Calculated properties

* α-cristobalite SiO2(101) with 4.9 single silanols per nm², C atom (in C3H7O2V; bonded to H, O and 2 C) of the adsorbed product of the step O-VO(OiPr)2* + H → O-VO(OiPr)* + iPrOH (earlier: VO(OiPr)3 binds at O-H and loses OiPr as iPrOH), coverage 0.61 per nm²: PBEsol ΔSCF on r²SCAN+rVV10 geometries (remark: not checked against measurements; the product may have lower forms) core-level C 1s binding-energy shift (relative to C bonded to H, O and 2 C in gaseous VO(OiPr)3) -0.46 eV